rock-salt niobium carbide by PET-MAD-S 1.6 (machine-learned potential) → energy of formation -0.7 eV/atom; vs expt.: formation enthalpy = -134.9 kJ/mol (298 K)
rock-salt magnesium selenide by PET-MAD-S 1.6 (machine-learned potential) → energy of formation -1.5 eV/atom; vs expt.: formation enthalpy = -1.41 eV/atom (NaCl type (B1), 298 K)
tetragonal CaHfNi2C2 [P-4m2] by DFT (r2SCAN) (remark: doubtful: it includes the strain energy of another functional's geometry) → energy of formation -0.4 eV/atom
hexagonal ThZn2 [P6/mmm] by LAK (remark: doubtful: it includes the strain energy of another functional's geometry) → energy of formation -0.3 eV/atom
orthorhombic Pb3Se2Te [Immm] by LAK (remark: doubtful: it includes the strain energy of another functional's geometry) → energy of formation -0.6 eV/atom
orthorhombic WGe2SiO8 [Cmm2] by DFT (r2SCAN) → energy of formation -2.0 eV/atom
trigonal Hf2TiSe6 [P-3m1] by PET-OMAD-S (machine-learned potential) (remark: doubtful: it includes the strain energy of another functional's geometry) → energy of formation -1.2 eV/atom
hexagonal niobium disilicide [P6/mmm] by MACE-MPA-0 (machine-learned potential) → energy of formation -0.1 eV/atom; vs expt.: NbSi2 (hexagonal, P6222): formation enthalpy = -138.1 kJ/mol, or -0.4771 eV/atom (298 K)
GeSi3O8 [Fmm2] by rSCAN (remark: doubtful: it includes the strain energy of another functional's geometry) → energy of formation -2.6 eV/atom
cubic TiS2 [Fd-3m] by TPSS (remark: doubtful: it includes the strain energy of another functional's geometry) → energy of formation -1.3 eV/atom; vs expt.: TiS2 (hexagonal, P-3m1): formation enthalpy = -407.1 kJ/mol (298 K)
tetragonal PbSrZr2O6 [P4/mmm] by MACE-MPA-0 (machine-learned potential) → energy of formation -2.9 eV/atom
rhombohedral SrLi2Ga [R-3m] by PET-OMat-S (machine-learned potential) → energy of formation -0.2 eV/atom
SiGe [Cm] by DFT (PBEsol) → energy of formation 0.0 eV/atom
rhombohedral TaCu [R-3m] by MS2 (remark: doubtful: it includes the strain energy of another functional's geometry) → energy of formation 0.3 eV/atom
monoclinic HfNbAs4 [Cm] by revPBE (remark: doubtful: it includes the strain energy of another functional's geometry) → energy of formation -0.5 eV/atom
Eu2PtGa10 [I4/mmm] by PBE+U → energy of formation -0.5 eV/atom
hexagonal NaGaSeTe [P63mc] by PBE+D3 (remark: doubtful: it includes the strain energy of another functional's geometry) → energy of formation -0.2 eV/atom
orthorhombic BaFe2P2I2 [Immm], spins ferromagnetic by DFT-LDA (remark: doubtful: it includes the strain energy of another functional's geometry) → energy of formation -0.5 eV/atom
Ga3AgSn [R3m] by DFT (PBEsol) → energy of formation 0.0 eV/atom
monoclinic ordered Ge0.375Si0.625 [Pm] by DFT (PBEsol) → energy of formation 0.0 eV/atom
tetragonal HfTlAlBi2 [P-4m2] by DFT (PBE) → energy of formation 0.1 eV/atom
trigonal In4Ga4N3As5 [P3m1] by MACE-MPA-0 (machine-learned potential) → energy of formation 0.0 eV/atom
orthorhombic NbRu2IrO8 [Cmm2] by revTPSS (remark: doubtful: it includes the strain energy of another functional's geometry) → energy of formation -1.2 eV/atom
monoclinic MnVBi2Br2 [Pm] by revPBE (remark: not the ground state; doubtful: it includes the strain energy of another functional's geometry) → energy of formation -0.1 eV/atom
monoclinic Pb2ScTaS6 [C2/m] by DFT (PBE) → energy of formation -0.9 eV/atom
Ge2SSe [Pmn21] by r2SCAN+rVV10 → energy of formation -0.3 eV/atom
tetragonal YAl3Te4 [I422] by DFT (PBE) → energy of formation -0.4 eV/atom
Mg2CdZnSe4 [Pm] by PBE+D3+SOC (remark: doubtful: it includes the strain energy of another functional's geometry) → energy of formation -0.9 eV/atom
HgZnSSe [P3m1] by DFT (PBE) → energy of formation -0.4 eV/atom
gamma-lithium orthovanadate by DFT (PBEsol) → energy of formation -2.4 eV/atom
tetragonal Li2BiF5 [I4/m] by DFT-LDA → energy of formation -2.8 eV/atom
tetragonal scandium tantalate [P-4m2] by DFT (PBEsol) → energy of formation -3.2 eV/atom